{"compound": "reduced-density amorphous InGaZnO₄ (ρ = 4.75 g cm⁻³)", "system": "In atom (bonded to 5 O; 2.98 Å from the defect) at interstitial H (charge +1; as a hydroxyl; nearest metals Zn at 2.5 Å, In at 2.6 Å, Zn at 2.6 Å, In at 2.8 Å and In at 3.0 Å)", "method": "HSE06 on r2SCAN geometries", "remark": "such values missed their lab check, which had only other elements; a learned potential made the glass", "quadrupole coupling constant C_Q of ¹¹⁵In [MHz]": -122}
{"compound": "amorphous mixed oxide of indium, gallium and zinc in the atomic proportions 10:1:1", "system": "In atom (bonded to 6 O at 2.10 to 2.22 Å), defect-free, quenched sample 4", "method": "LAK on r2SCAN geometries", "remark": "such values missed their lab check, which had only other elements; a learned potential made the glass", "quadrupole coupling constant C_Q of ¹¹⁵In [MHz]": 145}
{"compound": "amorphous In2O3", "system": "In atom (bonded to 6 O at 2.10 to 2.26 Å), defect-free, quenched sample 4", "method": "r²SCAN", "remark": "such values missed their lab check, which had only other elements; a learned potential made the glass", "quadrupole coupling constant C_Q of ¹¹⁵In [MHz]": 149, "quadrupolar asymmetry": 0.51}
{"compound": "amorphous mixed oxide of indium, gallium and zinc in the atomic proportions 4:2:3", "system": "In atom (bonded to 6 O at 2.13 to 2.28 Å), defect-free, quenched sample 4", "method": "r2SCAN with semicore states", "remark": "such values missed their lab check, which had only other elements; a learned potential made the glass", "quadrupole coupling constant C_Q of ¹¹⁵In [MHz]": -146}